First-principles data

an O vacancy with added H near the interface of SiO2 on the polar faces of GaN, 1.4 Å into the amorphous SiO2 from interface 2, the N face, (000-1), of GaN against SiO2 / hybrid DFT (HSE06) (remark: one site in one model; the passivant doesn't stay bonded at the defect) / net spin moment (charge state +2): 1 μB / length of the H atom's shortest bond, to N (charge state +2): 1.016 Å / intrinsic atomic orbital (IAO) charge of the H atom (charge state +2): 0.31 e / largest Hirshfeld spin of one atom, on Si (charge state +2): 0.52 μB
amorphous ternary oxide containing indium and gallium in a mole ratio of 1 to 1, Ga atom (neighbours O at 1.85, 1.86, 1.86, 2.04 and 2.15 Å; nearest metal Ga at 2.94 Å; 2.53 Å from the defect) at interstitial H (charge +1; as a hydroxyl; nearest metals Ga at 2.5 Å, In at 2.6 Å, In at 2.9 Å, Ga at 3.1 Å and Ga at 3.2 Å) / r²SCAN ΔSCF (remark: not checked against measurements; a learned potential made the glass; without the cell's charged background, about 0.2 eV higher per unit of positive charge) / core-level Ga 2p binding-energy shift (relative to its element's mean in the defect-free film): 0.01 eV
4H-carborundum, antisite carbon on the silicon sublattice complexed with chlorine incorporated on the carbon sublattice, 4H polytype, charge 0, spin 1/2, on the hexagonal site of C and the quasi-cubic site of Si, about Cs symmetry, nucleus: Cl with 3 Si at 2.18 to 2.51 Å, part of the defect, 2.51 Å from the atom with the most spin / hybrid DFT (HSE06) (remark: the isotropic part lacks core polarization; in a test radical the isotropic part was over 25% off the all-electron value) / principal ³⁵Cl hyperfine value (smallest in size): 32.2 MHz / principal ³⁵Cl hyperfine value (middle in size): 32.2 MHz / principal ³⁵Cl hyperfine value (largest in size): 40.2 MHz
vitreous LaAlO3, reaction Al-O + HCl → Al-Cl + H-O of one molecule with one Al-O bond, lowest found in a search over such bonds / PBE0-D3(BJ) on r²SCAN+rVV10 geometries (remark: the same calculation in r2SCAN+rVV10 missed its lab check on reaction energies; a learned potential made the glass; the search is unsure in glasses with a metal; the attacked bond doesn't fully break) / reaction energy (from the free gas and the empty glass, negative if favourable): -1.53 eV
the gas-phase insertion MoBr4 + SiF2 → Mo(SiBrF2)Br3 / transition-state theory with Eckart tunneling on ωB97M-V//ωB97X-D3(BJ) (remark: this method missed its lab check on rates; in ωB97M-V at 300 °C it's limited by collisions, so only an upper bound; a lower saddle may exist; overstated, as the saddle lies below the reactants; may be far slower at low pressure) / log10 of the reaction probability per collision (100 °C, high-pressure limit): 0.0 / log10 of the reaction probability per collision (200 °C, high-pressure limit): 0.0 / log10 of the reaction probability per collision (300 °C, high-pressure limit): -0.1 / log10 of the reaction probability per collision (400 °C, high-pressure limit): -0.5
substitutional gallium (Ga_Si) near the interface in an amorphous SiO2-on-InGaZnO4 stack, both layers amorphous, 5.7 Å into the amorphous SiO2 from interface 2, at a site bonded to 4 O / HISS (remark: one site in one model; shallow levels aren't counted) / stable charge with the Fermi level at the VBM of amorphous InGaZnO4: 1 e / stable charge with the Fermi level at the CBM of amorphous InGaZnO4: -1 e
F⁻ attack on the Si-Si bond of SiH3-SiH3 in aqueous solution (silicon cluster model), no further explicit waters, etchant at 1 mol/L, associative path / DLPNO-CCSD(T)/CBS//B3LYP-D4 plus ωB97M-V/SMD solvation (remark: this method missed its lab check; rough, as its top isn't a saddle; with so few waters the barrier may be far off) / Gibbs energy barrier at 25 °C (largest rise from the reactants or any minimum reached first): 32.7 kJ/mol / log10 of the Eyring rate per bond in s⁻¹ (25 °C, 1 mol/L of etchant): 7.1
first intermediate in the aqueous cleavage of the B-N bond of B(OH)2-NHBH2 (a cluster model of boron nitride) by water, 3 further explicit waters, in pure water, associative path; at this point: adduct / ωB97M-V/SMD//B3LYP-D4 (remark: a structure keeps a stray imaginary mode) / B-N Wiberg bond order (bond to the leaving group): 0.78 / intrinsic atomic orbital charge on the central B: 0.87 e / intrinsic atomic orbital charge on the leaving N: -0.81 e
N interstitial near the SiO2/Si3N4 interface, 3.1 Å into the amorphous Si3N4 from interface 1, bonded to 1 N + 2 Si at charge +1, bonded to 3 Si at charge -3 / hybrid DFT (HSE06) (remark: one site in one model; this method missed its lab check) / isotropic N-14 hyperfine coupling of the atom with the most spin (charge state -2): 36.2 MHz
Sb_Zn-doped Zn2SnO4 (P4122) at 3.12% Zn-site occupancy, 7.7×10²⁰ cm⁻³, periodic array of neutral dopants, site beside 4 O, at the undoped r2SCAN lattice, site symmetry 2, no spin-orbit coupling / TASK on r²SCAN geometries (remark: the same calculation in HSE06 missed its lab check) / theoretical change in the band gap on doping (between the host-like band edges): 0.224 eV
Si0.75Ge0.25(001)-2×1:H (termination intact outside the reaction site), band of the rock of SiH3 bonded to Si (mixed with the motion of the slab's own bonds; 4 modes per cell) at the reacting site after the step Si2H6(g) → SiH3* + SiH3* (at the two atoms of one dimer (bare Si and bare Si)), 2.4 nm² cell / rev-vdW-DF2 (remark: the product may have lower forms) / harmonic wavenumber (intensity-weighted mean): 502 cm-1
anatase titania, yttrium incorporated on the titanium sublattice complexed with a hydrogen interstitial, charge +1, spin 1/2, about Cs symmetry, nucleus: Y with 6 O at 2.14 to 2.34 Å, part of the defect, 2.34 Å from the atom with the most spin / PBEsol on HSE06 geometries (remark: a lower, rearranged state exists) / net spin on the atom (in its Voronoi cell): -0.001 electrons
α-phase Ga2O3 (space group R-3c) with 6.25% of the Ga atoms replaced by Zr (2.6×10²¹ cm⁻³), periodic array of neutral dopants, at the undoped r2SCAN lattice, no spin-orbit coupling / HSE06 on r²SCAN geometries (remark: not checked against measurements) / mean energy of the Zr d level in the conduction band (above the valence band edge): 6.87 eV / bottom of the Zr d level in the conduction band (above the valence band edge): 6.77 eV / top of the Zr d level in the conduction band (above the valence band edge): 6.98 eV / filling of the Zr d level in the conduction band: 0.0 % / share on Zr of the Zr d level in the conduction band: 73 %
a 3-atom Mg cluster on monolayer MoTe2, unreacted with the surface / DFT-PBEsol (remark: the same calculation in r2SCAN+rVV10 missed its lab check; the program warned about an electronic state) / energy of the heaped or upright form less the flat-lying form: 1.16 eV
amorphous Ga-Zn oxide (Ga:Zn = 1:1), Ga atom (neighbours O at 1.82, 1.82, 1.86 and 1.91 Å; nearest metal Ga at 2.99 Å; 4.97 Å from the defect) at an O vacancy holding one H (charge 0; as H on metal; the missing O was bonded to 1 Ga and 2 Zn; nearest metals Zn at 1.6 Å, Ga at 1.9 Å, Zn at 1.9 Å, Ga at 3.3 Å and Ga at 3.4 Å) / LAK on r²SCAN geometries (remark: not checked against measurements; a learned potential made the glass; the isotropic part lacks core polarization; this form is never the stable one in HSE06) / isotropic ⁶⁹Ga hyperfine coupling: 103 MHz / principal ⁶⁹Ga hyperfine value (smallest in size): 97.0 MHz / principal ⁶⁹Ga hyperfine value (middle in size): 98.0 MHz / principal ⁶⁹Ga hyperfine value (largest in size): 113 MHz
pristine (111) facet of Ni, ordered monolayer of the carboxylic acid C12H25NO2 (R-COOH → RCOO* + ½ H2, R = 11-aminoundecyl), 4.81 molecules per nm², 1 per cell / optB88-vdW on rev-vdW-DF2 geometries (remark: not checked against measurements; uncertain by about 0.2 μB) / change in the ferromagnetic slab's spin moment on coating: 0.2 μB per molecule
MoSi2 (moly disilicide) in I4/mmm, Ir in solid solution, rich limits set by the pure elements or spontaneous vacancies, ignoring other compounds / optB86b-vdW on r²SCAN geometries (remark: the same calculation in r2SCAN missed its lab check; may not be converged with the cell's size; this route is in doubt) / equilibrium activation energy of diffusion by Mo vacancies, from its most stable site (Mo-rich): 9.13 eV / equilibrium activation energy of diffusion by Si vacancies, from its most stable site (Mo-rich): 2.64 eV / equilibrium activation energy of diffusion by Mo vacancies, from its most stable site (Si-rich): 7.75 eV / equilibrium activation energy of diffusion by Si vacancies, from its most stable site (Si-rich): 5.40 eV
amorphous Ir54Ta36N10, melt-quenched / DFT-PBEsol (remark: a learned potential made the glass) / density of states at the Fermi level: 0.56 states/(eV atom)
zinc-blende gallium(III) arsenide, boron incorporated on the gallium sublattice complexed with oxygen incorporated on the arsenic sublattice, charge +1, Cs symmetry, local vibrational mode: the 2nd highest of 4 / RPBE at r²SCAN's lattice (remark: the structure may be metastable in r2SCAN) / harmonic wavenumber (64-site cell, one k-point): 526 cm-1
Si dangling bond (backed by one Ge, one O and one Si) with added Cl near the interface of SiO2 on Si0.5Ge0.5(001) strained to Si, 0.7 Å into the Si0.5Ge0.5 from interface 2 / hybrid DFT (HSE06) (remark: one site in one model) / net spin moment (charge state 0): 0.00 μB / length of the Cl atom's shortest bond, to Si (charge state 0): 2.038 Å / intrinsic atomic orbital (IAO) charge of the Cl atom (charge state 0): -0.27 e
dissociation of adsorbed SiH2Cl2 into adsorbed SiH2Cl and Cl on CH2CHCH2-precovered Co/Si-terminated CoSi(100) (3.4 CH2CHCH2/nm²), 1.17 nm² cell / optB88-vdW//rev-vdW-DF2 (remark: not checked against measurements; the layer rearranges into a higher form than its reference, and a lower one may exist; an adsorbed state may be short-lived; it may split as it lands) / reaction energy (each species adsorbed separately): -0.44 eV
amorphous indium gallium zinc oxide with an atomic ratio of In:Ga:Zn = 1:2:1, Zn atom (bonded to 4 O; 3.88 Å from the defect) at interstitial H (charge +1; as a hydroxyl; nearest metals Zn at 2.2 Å, Zn at 2.6 Å, Ga at 2.7 Å, Ga at 2.8 Å and In at 2.9 Å) / DFT (r2SCAN) (remark: not checked against measurements; a learned potential made the glass; without the cell's charged background, about 0.2 eV higher per unit of positive charge; with the core hole its sign may differ) / initial-state Zn 1s binding-energy shift (relative to its element's mean in the defect-free film): 0.44 eV / initial-state Zn 1s binding-energy shift (relative to the same atom without the defect): 0.02 eV
cadmium-doped AlP (F-43m) with a dopant concentration of 3.8×10²⁰ atoms/cm³ (1.56% of the aluminum replaced), periodic array of neutral dopants, at the undoped r2SCAN lattice, no spin-orbit coupling / DFT (r2SCAN) (remark: not checked against measurements; its carriers are neither clearly free nor bound) / band velocity relative to the undoped band's (corrected for the array's band folding, valence band, at the level that one hole per dopant would reach): 0.78 / spectral weight kept by the unfolded band (valence band, at the level that one hole per dopant would reach): 55 % / share of the band on Cd (valence band, at the level that one hole per dopant would reach): 7.1 % / share of the band on the replaced atom before doping (valence band, at the level that one hole per dopant would reach): 0.3 %
aqueous cleavage of the Si-Br bond of Si(SiH3)3-Br (a cluster model of silicon after a halogen's etch) by HO2⁻ (keeping its O-O bond), 3 further explicit waters, etchant at 1 mol/L, an alternative to the lowest path found, associative path / ωB97M-V/C-PCM//B3LYP-D4 (remark: this method missed its lab check; rough, as a constrained structure stands in for a saddle) / Gibbs energy barrier at 25 °C (largest rise from the reactants or any minimum reached first): 26.1 kJ/mol
low-cristobalite SiO2(101) with surface fluorine at an areal density of 4.9 nm⁻², C atom (bonded to 3 H and C; C-C 1.52 Å) of intact adsorbed Hf(NEtMe)4, coverage 0.61 per nm² / PBEsol ΔSCF on r²SCAN+rVV10 geometries (remark: not checked against measurements) / core-level C 1s binding-energy shift (relative to C bonded to 3 H and C in gaseous Hf(NEtMe)4): 0.86 eV
silicon-doped AlP (F-43m) with a dopant concentration of 7.6×10²⁰ atoms/cm³ (3.12% of the phosphorus replaced), periodic array of neutral dopants, at the undoped r2SCAN lattice, site symmetry -43m, no spin-orbit coupling / DFT (r2SCAN) (remark: not checked against measurements; another form is close in energy, and other methods may prefer it; its carriers are neither clearly free nor bound) / magnetic moment per dopant: 0.93 μB / magnetic moment on Si: 0.12 μB / magnetic moment on Si's neighbors: 0.06 μB
gaseous SiMe2Cl, name: chlorodimethylsilicon / binary-encounter-Bethe (BEB) theory on G0W0 levels//ωB97X-D3(BJ) (remark: not checked against measurements) / total electron-impact ionization cross section at 70 eV: 13.4 Å² / total electron-impact ionization cross section at 100 eV: 12.7 Å² / total electron-impact ionization cross section at 200 eV: 9.69 Å² / total electron-impact ionization cross section at 500 eV: 5.50 Å² / total electron-impact ionization cross section at 1000 eV: 3.29 Å²
the reaction Co(acac)2(g) + 6 O2(g) → Co(s) + 6 CO2(g) + 4 CO(g) + 7 H2(g), acac: acetylacetonate / optB88-vdW//rev-vdW-DF2 (remark: this method missed its lab check, putting depositions too far uphill) / electronic reaction energy: -17.82 eV / reaction free energy with each gas at 1 bar (200 °C): -25.57 eV / reaction free energy with each gas at 1 bar (300 °C): -26.87 eV / reaction free energy with each gas at 1 bar (400 °C): -28.20 eV
Ge4SeS3 in P-1, silicon incorporated on the selenium sublattice, an ordered alloy, in the growth that favours it most, with chemical potentials relative to the elements of -1.06 eV for Si and -0.48 eV for Se / r²SCAN+rVV10 with HSE06 band edges (remark: not checked against measurements) / formation energy with Fermi level in mid gap: 2.81 eV
cation-codoped polar orthorhombic HfO2 containing Mg (6.25% of cation sites) and Mo (6.25% of cation sites), stress-free, one quasi-random Hf28Mg2Mo2O64 cell, uniform polarization reversal with oxygen crossing the cation planes, through Pbcm / DFT (LDA) (remark: not checked against measurements) / switching barrier: 142.5 meV per formula unit / energy of the reversed state relative to the start, with the dopants left in place: 2.8 meV per formula unit / spontaneous polarization (half the charge switched along c): 68.1 μC/cm²
single Ru atom adsorbed on a pseudomorphic Ti bilayer on Ta(110) / transition-state theory on RPBE with PBEsol's prefactor (remark: not checked against measurements; the added element's arrangement is assumed; the prefactor is assumed, and may be tenfold off) / rate per path of exchange with a surface atom (25 °C): 1.5e-07 s⁻¹ / rate per path of exchange with a surface atom (100 °C): 0.0012 s⁻¹ / rate per path of exchange with a surface atom (250 °C): 32 s⁻¹ / rate per path of exchange with a surface atom (400 °C): 9200 s⁻¹
bare GaN(10-10), band of the antisymmetric Ga-N stretch of N bonded to three Ga and Hf (mixed with the skeletal bend at Ga bonded to four N; the 3rd highest in wavenumber of 3 such; 3 modes per cell) at the reacting site after the step Hf(NMe2)4 → Hf(NMe2)3* + NMe2*, 1.0 nm² cell / rev-vdW-DF2 (remark: the product may have lower forms) / mean length of the stretching bonds: 2.044 Å